formula  space group  case  method  remark  result  lab value
CrMgSi4O10  No. 130  -  PBEsol  doubtful: the cell is unstable against strain in DFT  elastic stiffness constant C11 219.6 GPa; elastic stiffness constant C12 100.4 GPa; elastic stiffness constant C13 61.12 GPa; elastic stiffness constant C33 174.3 GPa; elastic stiffness constant C44 -13.84 GPa  -
HfTaV2Ge2  P4mm  -  PET-OMAD-S (machine-learned potential)  -  elastic stiffness constant C11 200.2 GPa; elastic stiffness constant C12 201.4 GPa; elastic stiffness constant C13 101.9 GPa; elastic stiffness constant C33 329.6 GPa; elastic stiffness constant C44 83.58 GPa  -
CFN  No. 129  -  rVV10  -  elastic stiffness constant C11 9.53 GPa; elastic stiffness constant C12 9.49 GPa; elastic stiffness constant C13 -0.59 GPa; elastic stiffness constant C33 28.23 GPa; elastic stiffness constant C44 -0.13 GPa  -
Zn7Cu  No. 166  -  SevenNet-0 (machine-learned potential)  -  elastic stiffness constant C11 83.70 GPa; elastic stiffness constant C12 75.97 GPa; elastic stiffness constant C13 80.74 GPa; elastic stiffness constant C33 88.41 GPa; elastic stiffness constant C44 8.49 GPa; ω_max(Γ) of the simulation cell 185.9 1/cm  -
OsN3O3Br  P63mc  -  rVV10  -  elastic stiffness constant C11 20.98 GPa; elastic stiffness constant C12 8.29 GPa; elastic stiffness constant C13 5.49 GPa; elastic stiffness constant C33 30.28 GPa; elastic stiffness constant C44 -0.48 GPa  -
Ag2TiF6  P-31m  -  PET-MAD-S 1.6+D3(BJ) (machine-learned potential)  doubtful: the cell is unstable against strain in DFT  elastic stiffness constant C11 71.46 GPa; elastic stiffness constant C12 59.87 GPa; elastic stiffness constant C13 67.78 GPa; elastic stiffness constant C33 84.54 GPa; elastic stiffness constant C44 6.59 GPa  -
Ni  -  -  LDA  -  elastic stiffness constant C11 356.4 GPa; elastic stiffness constant C12 211.5 GPa; elastic stiffness constant C44 158.2 GPa; Poisson's ratio νH in the Hill approximation 0.306; longitudinal wave velocity of the polycrystalline aggregate 6.543 km s⁻¹; transverse acoustic velocity vT in polycrystalline form 3.458 km s⁻¹  C11 250 GPa (single crystal, 298 K, demagnetised), C12 151 GPa, C44 124.7 GPa (fcc), Poisson's ratio 0.31 (293 K), longitudinal speed of sound 5.63 km/s (polycrystal, 293 K), transverse speed of sound 3.017 km/s (fcc, polycrystal)
PtPdSi4  R-3m  -  PET-OMat-S (machine-learned potential)  -  elastic stiffness constant C11 135.3 GPa; elastic stiffness constant C12 146.1 GPa; elastic stiffness constant C13 131.8 GPa; elastic stiffness constant C33 145.7 GPa; elastic stiffness constant C44 5.87 GPa  -
InCoS2  R-3m  on the lattice of AuCoS2  MACE-MPA-0 (machine-learned potential)  -  elastic stiffness constant C11 129.2 GPa; elastic stiffness constant C12 74.09 GPa; elastic stiffness constant C13 95.77 GPa; elastic stiffness constant C33 252.2 GPa  -
IrGa  P63/mmc  -  optB88-vdW  doubtful: the cell is unstable against strain in DFT  elastic stiffness constant C11 147.3 GPa; elastic stiffness constant C12 190.5 GPa; elastic stiffness constant C13 180.7 GPa; elastic stiffness constant C33 313.4 GPa; elastic stiffness constant C44 137.6 GPa  -
V2O  P-3m1  -  r²SCAN  doubtful: the cell is unstable against strain in DFT  elastic stiffness constant C11 315.6 GPa; elastic stiffness constant C12 248.1 GPa; elastic stiffness constant C13 152.6 GPa; elastic stiffness constant C33 503.4 GPa; elastic stiffness constant C44 -620.3 GPa  -
SnCu6  No. 166  -  GFN1-xTB (tight binding)  -  elastic stiffness constant C11 148.2 GPa; elastic stiffness constant C12 81.35 GPa; elastic stiffness constant C13 61.64 GPa; elastic stiffness constant C33 161.1 GPa; elastic stiffness constant C44 16.23 GPa  -